r2SCAN+rVV10 gives the reaction O-Hf(NMe2)3* + O3 → O-Hf(NMe2)2(NMeCH2-OOOH)* (oxidant's insertion; following O-H* + Hf(NMe2)4 → O-Hf(NMe2)3* + HNMe2; the grafted Hf is bonded to two O of the surface) on hydroxylated monoclinic HfO2(-111), with 2.3 terminal OH and 2.3 bridging OH per nm² (1.31 nm² cell) a zero-point correction to the reaction energy (from the separated reactants to the product) of 0.14 eV. optB88-vdW//rev-vdW-DF2 gives the surface reaction CHC(O)CH2O* + O* ⟶ CHC(O)CHO* + OH* on the Cu(111) slab (remark: the same calculation in rev-vdW-DF2 missed its lab check) an activation barrier from the separately adsorbed reactants of 1.21 eV. rev-vdW-DF2 gives the elementary step SiH4* → SiH3* + H* on O-covered Mo(110) with 10.7 preadsorbed O atoms per nm² (slab area 1.12 × 10⁻¹⁴ cm² per cell) (remark: this method missed its lab check on clean surfaces' barriers; an adsorbed state may be short-lived; it may split as it lands; the layer has a lower arrangement that the search missed) an activation barrier from the adsorbed reactant of 0.47 eV. PBEsol on r2SCAN+rVV10 geometries predicts that O substituting for N at the 180° domain wall on (10-10) in wurtzite AlN (zigzag wall with the IDB* structure, biaxial strain ⊥ c = +4%, q = +1, wall area 94 Å²/defect, wall planarity enforced during motion) (remark: not checked against measurements; uncorrected for its images' field, which can attract the wall) has a barrier for the wall to step through the defect (easier direction) of 1.634 eV, a barrier for the wall to step through the defect (harder direction) of 1.770 eV, a highest overall climb for the wall to pass the defect (easier direction) of 1.862 eV and a highest overall climb for the wall to pass the defect (harder direction) of 1.867 eV. r2SCAN meta-GGA gives ZnO (wurtzite, P6_3mc) ((0001) epitaxial film, biaxial strain of -2%, spatially uniform P reversal passing through hexagonal BN-like layers) (remark: the same calculation in r2SCAN+rVV10 missed its lab check; real films switch at far lower fields) an intrinsic coercive field from the path's steepest slope (forward) of 40.5 MV/cm and an intrinsic coercive field from the path's steepest slope (backward) of 40.5 MV/cm. r2SCAN meta-GGA predicts that an O atom (bonded to 3 In and 1 Zn; 3.58 Å from the defect) at interstitial H (charge -1; as H on metal; nearest metals Zn at 1.7 Å, Zn at 1.9 Å, In at 2.5 Å, Zn at 2.6 Å and Zn at 2.7 Å) in amorphous In-Zn oxide (In:Zn = 1:5) (remark: such values missed their lab check; a learned potential made the glass; usually not the lowest form at this charge) has a quadrupole coupling C_Q of ¹⁷O of 2.94 MHz and a field-gradient asymmetry η of 0.88. r2SCAN meta-GGA gives P substitution for Cu at the (112)[1-10] symmetric tilt GB in CuAl2 (θ phase) (0.83 nm² per solute atom) (remark: not checked against measurements; the fracture surfaces are metastable) a Rice-Wang change in the work of separation per solute atom (negative if embrittling) (solute at its most stable site on either fracture surface) of -1.58 eV, a change in the work of separation per area (solute at its most stable site on either fracture surface) of -0.31 J/m² and a free-surface segregation energy from a substitutional site in bulk CuAl2 (negative if bound) (solute at its most stable site on either fracture surface) of -1.73 eV. PBEsol ΔSCF on HSE06 geometries gives a Si atom (bonded to 3 O at 1.62 to 1.64 Å and 1 Si at 2.48 Å; 1.2 Å from the defect's centre; 2.9 Å into the amorphous SiO2 from the interface) at an O vacancy (charge 0; 3.9 Å into the amorphous SiO2 from the interface) in a stack of SiO2 on Si(001) (remark: atoms' shifts narrowly missed their lab check; one small model of the interface; the frozen core made Si's shifts 12% too large in test molecules; includes this model's interface dipole) a core-level Si 2p binding-energy shift (relative to the mean line inside the Si without the defect) of 3.10 eV, an initial-state part of the Si 2p shift (relative to the mean line inside the Si without the defect) of 1.40 eV and a final-state (screening) part of the Si 2p shift (relative to the mean line inside the Si without the defect) of 1.70 eV. r2SCAN on r2SCAN+rVV10 geometries gives a surface O atom (bonded to 3 Al, and to Hf of the adsorbate; 1.7 Å below the adsorbate-free surface's top heavy atom) beside intact adsorbed HfI4 on am-Al2O3 with a surface OH concentration of 7.2 per nm² (θ = 0.90 nm⁻²) (remark: one small patch, and a learned potential made the glass; the surface is metastable, as it has a lower form; a bond of the surface opens) a Bader charge of O (ground state) of -1.60 e and a Bader charge of O (with the core hole, counting its charge) of -0.94 e. r2SCAN + harmonic transition-state theory predicts that a Si dangling bond (backed by three Si, a centre of the Pb family) near the interface of Si2N2O layer on Si(001) (0.8 Å into the Si from interface 1, total charge 0, reaction: Si• + H2 → Si-H + H) (remark: one path at one site in one model; the released atom ends up bonded, not free; an end point may not be fully relaxed; more than one step, with one saddle converged; the products have a lower arrangement; only H's modes are counted; no tunnelling; the same calculation in HSE06 missed its lab check) has a kinetic isotope effect on the reverse rate, hydrogen over deuterium (at 125 °C) of 3.2 and a kinetic isotope effect on the reverse rate, hydrogen over deuterium (at 400 °C) of 2.0. r2SCAN+rVV10 gives a Cl atom (bonded to Zn, and to In of the surface) of intact adsorbed ZnCl2 on bare amorphous InGaZnO4 (coverage 0.86 per nm²) (remark: one small patch, and a learned potential made the glass) a bond length Cl-Zn of 2.38 Å, a bond length Cl-In (to the surface) of 2.61 Å and a height above the adsorbate-free surface's top heavy atom of 0.4 Å. r2SCAN+rVV10 predicts that Ce-substituted Pbca ZrO2 (antipolar orthorhombic), Ce/(all cations) = 9.38% (no applied stress, one SQS realization with cell contents Zr29Ce3O64) has a volume per cation site of 34.36 Å³. rev-vdW-DF2//r2SCAN+rVV10 predicts that trimethoxy(propyl)silane adsorbed on hydroxylated (-111) surface of monoclinic ZrO2, with 4.5 bridging OH groups per nm² (1.33 nm² of surface per supercell) (remark: not checked against measurements; includes a rearrangement of the surface) has a molecular adsorption energy (negative if bound) of -1.83 eV. PW6B95-D3(BJ)//ωB97X-D3(BJ) gives the protolytic elimination of CH4 from SiH3CH3 + HCl to form SiH3Cl in the gas phase (remark: the same calculation in ωB97M-V missed its lab check on activation energies) an activation enthalpy at 298 K (from separated reactants, singlet path) of 160.2 kJ/mol. r2SCAN+rVV10 with HSE06 band edges gives a Na-for-Mo substitution in molybdenite (molybdenum disulphide) (space group P6_3/mmc) (at the chemical-potential limit giving the lowest formation energy, Δμ(Na) = -1.89 eV, Δμ(Mo) = -2.72 eV (elemental references)) (remark: not checked against measurements) a formation energy with Fermi level at valence band top (charge 0) of 4.73 eV, a formation energy with Fermi level at valence band top (charge -1) of 4.97 eV and a formation energy with Fermi level in mid gap of 4.23 eV. r2SCAN+rVV10//rev-vdW-DF2 gives SiH3SiH2SiH2* → SiH3SiH2* + SiH2* on the Si-terminated C49-TiSi2(021) surface (a < c < b) (remark: the same calculation in rev-vdW-DF2 missed its lab check) an activation barrier from the adsorbed reactant of 0.66 eV. scalar-relativistic PBE0 gives the Ne + Ca system (two neutral atoms in free space) (for the lowest-energy unrestricted determinant found) (remark: unlike r2SCAN's) a net number of unpaired spins (0.8 Å apart) of 0.00. HSE06 on r2SCAN geometries predicts that an O atom (bonded to 2 In and 2 Zn; 2.87 Å from the defect) at an O vacancy holding one H (charge -1; as H on metal; the missing O was bonded to 1 In and 3 Zn; nearest metals Zn at 1.8 Å, Zn at 2.1 Å, In at 2.2 Å, Zn at 2.4 Å and Zn at 3.3 Å) in amorphous ternary oxide containing indium and zinc in a mole ratio of 1 to 1 (remark: such values missed their lab check; a learned potential made the glass; it may ionize in a larger cell; metals trap two of the electrons, and in HSE06 such forms are almost never as stable as charge +1) has a quadrupole coupling C_Q of ¹⁷O of 4.56 MHz. CCSD(T)//ωB97X-D3(BJ) predicts that the gas-phase dissociative ionization e⁻ + Hf(OEt) → Hf⁺ + OEt + 2 e⁻ (remark: not checked against measurements; an atom's spin-orbit lowering may be too small; a structure keeps a stray imaginary mode) has a thermochemical threshold energy at 0 K of 11.77 eV. harmonic transition-state theory on RPBE//rev-vdW-DF2 predicts that SiClCH3* → SiCH3* + Cl* on the Si-terminated NiSi2(111) surface has a log10 of the forward rate constant in s⁻¹ (200 °C) of 10.1, a log10 of the forward rate constant in s⁻¹ (300 °C) of 10.6, a log10 of the forward rate constant in s⁻¹ (400 °C) of 10.9 and a log10 of the backward rate constant in s⁻¹ (300 °C, per site at unit coverages) of 7.8. HSE06 hybrid DFT gives a Si atom (bonded to 3 O at 1.55 to 1.56 Å; 5.0 Å from the defect's centre; 1.7 Å into the amorphous SiO2 from the interface) at an O vacancy with added H (charge +3; 1.2 Å into the amorphous InGaZnO4 from the interface) in a stack of non-crystalline SiO2 layer over a non-crystalline InGaZnO4 underlayer (remark: one small model of the interface; includes a wider rearrangement of the stack; atoms move off their sites; the passivant doesn't stay bonded at the defect) an intrinsic-atomic-orbital (IAO) charge of Si (ground state) of 1.83 e. optB88-vdW//rev-vdW-DF2 gives the loss of one H atom from adsorbed SiH3CH2CHCH2 to the Ni/Si-terminated NiSi(111) surface, leaving SiH2CH2CHCH2* and H* (remark: not checked against measurements) a reaction energy (each species adsorbed separately) of -0.87 eV. DFT (PBEsol) predicts that wurtzite-structure AlN with 33.3% of its cation sites occupied by In ((0001) epitaxial film, biaxial strain of 0%, alloy modelled by one Al32In16N48 SQS, spatially uniform P reversal passing through hexagonal BN-like layers) (remark: the same calculation in r2SCAN+rVV10 missed its lab check; real films switch at far lower fields) has an intrinsic coercive field from the path's steepest slope (forward) of 39.2 MV/cm and an intrinsic coercive field from the path's steepest slope (backward) of 39.6 MV/cm. optB88-vdW//r2SCAN+rVV10 gives the reaction SiMe3(OMe) → SiMe3* + OMe* (SiMe3(OMe) = methoxytrimethylsilane) on clean W(110) (1.13 nm² of surface per supercell) (remark: r2SCAN+rVV10 missed its lab check on barriers) an activation barrier (from the adsorbed state) of 0.62 eV and a transition-state energy (relative to the separated reactants) of -0.26 eV. r2SCAN-D4//ωB97X-D3(BJ) gives the gas-phase reaction e + GeCl2(NH2)2 → GeCl(NH2)2 + Cl⁺ + 2e (remark: not checked against measurements) a thermochemical threshold energy at 0 K of 17.04 eV. PBE0-D3(BJ)//ωB97X-D3(BJ) predicts that the gas-phase dissociative electron attachment e⁻ + Ir(C5Me5)(cod) → Ir(cod) + C5Me5⁻ (cod: 1,5-cyclooctadiene) (remark: not checked against measurements) has a thermochemical threshold energy at 0 K of 3.79 eV. ωB97M-V without VV10//ωB97X-D3(BJ) gives gaseous ReO(OH) (name: hydroxooxorhenium) (remark: not checked against measurements) a mean static electronic polarizability of 7.98 Å³. DFT (PBEsol) gives a free-standing 1.8 nm thick (110) film of CoAl (space group Pm-3m) (9 atomic layers) (remark: this method missed its lab check on elements' work functions) a work function of 4.95 eV. r2SCAN on r2SCAN+rVV10 geometries gives intact adsorbed acetic acid on bare NiAl(110) (coverage 1.08 per nm²) (remark: at best metastable, as a reacted form is lower) a work function with the adsorbate of 3.61 eV. HSE06 hybrid DFT gives interstitial Au in diamond cubic silicon (space group Fd-3m) (charge 0, spin 1/2, about Td symmetry, nucleus: Si with 4 Si at 2.34 to 2.35 Å, 4.83 Å from the atom with the most spin, mean of 4 alike) (remark: this charge is never the stable one; probably depends on the cell's size) a net spin on the atom (in its Voronoi cell) of 0.037 electrons, a net s spin on the atom (in its PAW sphere) of 0.008 electrons and a net p spin on the atom (in its PAW sphere) of 0.012 electrons. HSE06 hybrid DFT gives a N3≡Ga• dangling bond near the SiO2/Al0.25Ga0.75N polar-face interfaces (0.6 Å into the Al0.25Ga0.75N from interface 1, the metal face, (0001), of Al0.25Ga0.75N against SiO2, total charge 0, reaction: among the atoms of Ga• + HF, a step that breaks O-H and forms O-H) (remark: one path at one site in one model; the reactants have a lower arrangement; not checked against measurements) an energy of the initial state relative to the neutral dangling bond alone and HF in the gas of -0.83 eV. PBE0-D3(BJ)//ωB97X-D3(BJ) gives dissociative electron capture by gaseous MoHCl2 to give MoCl2⁻ and atomic hydrogen (remark: not checked against measurements) a thermochemical threshold energy at 0 K of 0.00 eV.